Calculated properties

polar Pca2₁ Hf0.5Zr0.5O2 with cation-site La and anion-site F fractions of 3.12% and 1.56% respectively, no applied stress, one quasirandom Zr16Hf15LaO63F supercell, lowest-energy route found for polarity inversion of 32 f.u., path unconstrained by r2SCAN+rVV10 (remark: not checked against measurements) → ferroelectric switching barrier 51.0 meV per formula unit
single Rh-for-Si substitution in the top atomic plane of the Mo/Si-terminated tetragonal MoSi2(110) slab by rev-vdW-DF2 → Rh height above the topmost atoms of the clean surface 0.24 angstrom, off-centre displacement of the rhodium atom 0.24 angstrom, shortest Rh–Si distance 2.60 angstrom, shortest Rh–Mo distance 2.60 angstrom, Bader charge on Rh -0.51 e, maximum relaxation distance of any host atom 0.06 angstrom
Ga-site-doped GaP (F-43m) with 7.7×10²⁰ Cd atoms per cm³ (3.12% of that sublattice), periodic neutral impurities, r2SCAN lattice of the undoped host, spin-orbit coupling neglected by LAK on r2SCAN geometries (remark: the same calculation in HSE06 missed its lab check) → theoretical energy gap change due to doping, between the band edges of host character -0.074 eV
protolytic elimination of HI from TaI5 + PH3 to form Ta(PH2)I4 in the gas phase by PBE0-D3(BJ)//ωB97X-D3(BJ) (remark: the same calculation in ωB97M-V missed its lab check on activation energies; the saddle lies below the separated products) → activation enthalpy at 298 K relative to the separated reactants on the singlet surface 52.2 kJ mol⁻¹
α-Al2O3, defect pair of Si substituting for Al and C substituting for O, charge +1, C1 symmetry, atom: the defect's Si, with 5 O and 1 C as neighbours by r2SCAN meta-GGA → highest local vibrational mode (LVM) frequency with only this atom allowed to move 632 1/cm, ν̃_E (intermediate-stiffness axis, all other atoms fixed) 472 1/cm, lowest vibrational wavenumber from the single-atom partial Hessian (all other atoms frozen) 441 1/cm
orthorhombic ZrO2 in Pca21, polar o-phase (b < c < a setting), (001)[010] shear, remaining stresses relaxed by r2SCAN meta-GGA → shear stress (true) at 9.6% applied shear strain 7.40 GPa
baddeleyite-type HfO2, defect pair of Si substituting for Hf and S substituting for O, charge -1, spin 1/2, on the O site with 4 Hf at a mean 2.20 Å, about C1 symmetry, nucleus: Si with 3 O at 1.66 to 1.70 Å and 1 S at 2.26 Å, part of the defect and with the most spin by r2SCAN on HSE06 geometries (remark: this charge is never the stable one) → Voronoi atomic spin population ρ 0.390 electrons
the reaction Al(C2H5)(Cp)* → Al(Cp)* + C2H5* on Al/Rh-terminated RhAl(110) by harmonic transition-state theory on r2SCAN+rVV10//rev-vdW-DF2 (remark: the same calculation in rev-vdW-DF2 missed its lab check on barriers; an adsorbate's ring lies on the surface, and has nearly left its metal) → log10 of the forward rate coefficient in s⁻¹ at 200 °C 0.6, log10 of the forward rate coefficient in s⁻¹ at 300 °C 2.9, log10 of the forward rate coefficient in s⁻¹ at 400 °C 4.6
hexagonal Re in P63/mmc, (0001) intrinsic stacking fault of type I2 with an H interstitial by r2SCAN meta-GGA (remark: not checked against measurements) → minimum segregation energy over the fault sites (E_seg < 0 when bound) 0.133 eV, minimum segregation energy among sites near the fault, negative if attractive 0.070 eV
Zn-O bond cleavage in Zn(OH)(H2O)2-OSn(OH)3 (a cluster model for In, Ga, Zn or Sn oxides such as IGZO or ITO) by aqueous HF, 3 additional explicit waters, etchant concentration 1 mol/L, via initial coordination of the entering group to the metal by LC-ωPBE-D3(BJ)/SMD//B3LYP-D4 (remark: this method missed its lab check; the change with temperature is unreliable; the metal has fewer neighbors than in many solids, so may react far more easily than its film; the metal may hold too few waters; ωB97M-V's barriers on metals are below measured ones; forms with a further bridge, which can be much lower, were left out) → common logarithm of the transition-state theory (TST) rate per bond per second in 1 molar etchant at 80 °C 6.6
wurtzite GaN in P63mc, defect pair of Zn substituting for Ga and As substituting for N, charge 0, spin 1/2, about Cs symmetry, nucleus: Ga with 4 N at 1.93 to 1.95 Å, 5.0 Å from the atom with the most spin, mean of 2 alike by PBEsol on HSE06 geometries (remark: the isotropic part lacks core polarization) → ⁶⁹Ga isotropic hyperfine coupling 14.3 MHz, dipolar hyperfine coupling T(⁶⁹Ga) (A∥ = A_iso + 2T) 2.27 MHz
bare Mo(110), surface Mo atom (bonded to 10 Mo, and to N of the adsorbate; 0.4 Å above the adsorbate-free surface's top heavy atom; one of 2 alike) beside intact adsorbed Mo(NtBu)2(NMe2)2, coverage 0.65 per nm² by r2SCAN on r2SCAN+rVV10 geometries (remark: at best metastable, as a reacted form is lower) → Mo Bader charge (ground state) 0.48 e, Q_Bader of Mo (final state, incl. core-hole charge) 0.01 e
sphalerite-type CdTe, Ge substituting for Cd, total magnetic moment 0 μB for q = +2 and 1 μB for q = +1 by r2SCAN meta-GGA (remark: such energies were too low in their lab check) → vertical emission energy for radiative capture of an electron by the defect in charge state +2 0.59 eV, vertical photoionisation energy for hole release from charge state +2 0.58 eV
neutral complex [TiCl(OH)2(H2O)3] in water, doublet state, octahedral geometry by ωB97M-V/SMD//B3LYP-D4 with no outer waters → highest occupied MO energy -7.733 eV, E(LUMO) (may correspond to a diffuse state) 0.526 eV, gas-to-solution transfer energy (continuum solvent model) -173.8 kJ mol⁻¹, total dipole μ_tot 10.17 D
a-HfO2-coated a-SiO2, O vacancy with added H (charge +1; 1.2 Å into the amorphous HfO2 from the interface; nearest its centre are H at 0.0 Å, Hf at 2.0 Å and Hf at 2.2 Å) in a stack by PBEsol on HSE06 geometries (remark: atoms' shifts narrowly missed their lab check; one small model of the interface) → defect-induced initial-state Hf 4f core-level shift for one atom 2.0 Å from the defect center 0.39 eV, initial-state Hf 4f core-level shift (CLS) in binding energy due to the defect for a single atom at 2.2 Å from its centre (lower in value of 2 inequivalent sites there) 0.23 eV, defect-induced Hf 4f core-level binding energy shift (initial-state approximation, single atom at 2.2 Å from the defect centre, higher-valued of 2 groups there) 0.43 eV, defect-induced initial-state O 1s core-level shift for one atom 2.3 Å from the defect center 0.36 eV, defect-induced initial-state O 1s core-level shift for one atom 2.5 Å from the defect center 0.31 eV, initial-state O 1s core-level shift (CLS) in binding energy due to the defect for a single atom at 2.6 Å from its centre (lower in value of 2 inequivalent sites there) 0.28 eV
tetragonal (P42/nmc) ZrO2 with Sn on 6.25% of the cation sites, clamped to the polar phase's (111) plane at 0% biaxial strain, in its own lowest orientation, one quasi-random Zr30Sn2O64 cell by DFT-LDA (remark: the same calculation in r2SCAN+rVV10 missed its lab check) → mean strain-clamped static permittivity, electronic plus ionic 50.1, strain-clamped static relative permittivity normal to the film, c axis at about 55° to the normal 56.2, lowest eigenvalue of the clamped static dielectric tensor 30.3, median principal value of the static relative permittivity tensor, constant strain 56.1, highest principal component of the static clamped-strain permittivity 63.9